Si(001)-(2×1) with all other surface sites capped by H, reaction GeCl2(g) → GeCl2* (addition to dangling bonds; the Ge atom bridges the two sites) at the two atoms of one dimer (bare Si and bare Si), 2.36 nm² cell by r2SCAN+rVV10 (remark: one of the step's bonds has already formed) => ΔZPE_ads before reaction 0.04 eV
hydroxylated monoclinic HfO2(-111), with 2.3 terminal OH and 2.3 bridging OH per nm², reaction O-H* + AlCl3 → O-AlCl2* + HCl (first ligand exchange), 1.31 nm² cell by r2SCAN+rVV10 (remark: other bonds change too) => ZPE correction to E_ads (before reaction) 0.07 eV, ZPE correction to the reaction energy from separated reactants to separated products -0.08 eV